{"formula": "gaseous [LiCl]2", "case": "name: lithium chloride dimer", "xc": "binary-encounter-Bethe (BEB) theory on G0W0 levels//ωB97X-D3(BJ)", "remark": "this method missed its lab check", "peak value of the total electron ionisation cross-section Q_ion [Å²]": 10.7}
{"formula": "gaseous Ni(allyl)(hfac)", "case": "name: (allyl)(hexafluoroacetylacetonato)nickel", "xc": "binary-encounter-Bethe (BEB) theory on G0W0 levels//ωB97X-D3(BJ)", "remark": "not checked against measurements", "peak value of the total electron ionisation cross-section Q_ion [Å²]": 29.6, "incident electron energy at maximum ionization cross section [eV]": 102}
{"formula": "gaseous MnCp(CO)2(CNMe)", "case": "name: dicarbonyl(cyclopentadienyl)(methyl isocyanide)manganese", "xc": "binary-encounter-Bethe (BEB) theory on G0W0 levels//ωB97X-D3(BJ)", "remark": "not checked against measurements", "peak value of the total electron ionisation cross-section Q_ion [Å²]": 29.7, "incident electron energy at maximum ionization cross section [eV]": 82}
{"formula": "gaseous Zr(NCO)(OMe)3", "case": "name: (isocyanato)trimethoxozirconium", "xc": "binary-encounter-Bethe (BEB) theory on G0W0 levels//ωB97X-D3(BJ)", "remark": "not checked against measurements", "peak value of the total electron ionisation cross-section Q_ion [Å²]": 23.7, "incident electron energy at maximum ionization cross section [eV]": 84}
{"formula": "gaseous ZnCl(OH)", "case": "name: chloro(hydroxo)zinc", "xc": "binary-encounter-Bethe (BEB) theory on G0W0 levels//ωB97X-D3(BJ)", "remark": "this method missed its lab check", "peak value of the total electron ionisation cross-section Q_ion [Å²]": 8.11}
{"formula": "gaseous MoCp2(OH)", "case": "name: bis(cyclopentadienyl)(hydroxo)molybdenum", "xc": "binary-encounter-Bethe (BEB) theory on G0W0 levels//ωB97X-D3(BJ)", "remark": "not checked against measurements", "peak value of the total electron ionisation cross-section Q_ion [Å²]": 34.0, "incident electron energy at maximum ionization cross section [eV]": 70}
{"formula": "gaseous Sr(O2CH)2", "case": "name: bis(formato)strontium", "xc": "binary-encounter-Bethe (BEB) theory on G0W0 levels//ωB97X-D3(BJ)", "remark": "this method missed its lab check", "peak value of the total electron ionisation cross-section Q_ion [Å²]": 13.2}
{"formula": "gaseous HC3N", "case": "name: cyanoacetylene", "xc": "binary-encounter-Bethe (BEB) theory on G0W0 levels//ωB97X-D3(BJ)", "remark": "this method missed its lab check", "peak value of the total electron ionisation cross-section Q_ion [Å²]": 7.00}
{"formula": "gaseous TaBr4", "case": "name: tantalum tetrabromide", "xc": "binary-encounter-Bethe (BEB) theory on G0W0 levels//ωB97X-D3(BJ)", "remark": "not checked against measurements", "peak value of the total electron ionisation cross-section Q_ion [Å²]": 21.8, "incident electron energy at maximum ionization cross section [eV]": 61}
{"formula": "gaseous VS2", "case": "name: vanadium disulfide", "xc": "binary-encounter-Bethe (BEB) theory on G0W0 levels//ωB97X-D3(BJ)", "remark": "not checked against measurements", "peak value of the total electron ionisation cross-section Q_ion [Å²]": 12.4, "incident electron energy at maximum ionization cross section [eV]": 62}
{"formula": "gaseous (SiH3)2O", "case": "name: disiloxane", "xc": "binary-encounter-Bethe (BEB) theory on G0W0 levels//ωB97X-D3(BJ)", "remark": "this method missed its lab check", "peak value of the total electron ionisation cross-section Q_ion [Å²]": 9.88}
{"formula": "gaseous MgCp(NCO)", "case": "name: (cyclopentadienyl)(isocyanato)magnesium", "xc": "binary-encounter-Bethe (BEB) theory on Hartree-Fock orbitals with an ωB97M-V threshold", "remark": "this method missed its lab check", "peak value of the total electron ionisation cross-section Q_ion [Å²]": 16.5}